freestanding HfO2 membrane with (001) faces and 4 cation layers, derived from the polar oIII polymorph (Pca2_1), [001] polar axis, adsorbate-free, equilibrium in-plane lattice, areas and face polarity taken before relaxation; r2SCAN+rVV10 (remark: not checked against measurements; the film left that phase as it relaxed, and what it became depends on the search); average cation Bader charge in cation layer 1 (counted from the positive polar surface): 2.59 e; average cation Bader charge in cation layer 2 (counted from the positive polar surface): 2.65 e; average cation Bader charge in cation layer 3 (counted from the positive polar surface): 2.65 e; average cation Bader charge in cation layer 4 (counted from the positive polar surface): 2.59 e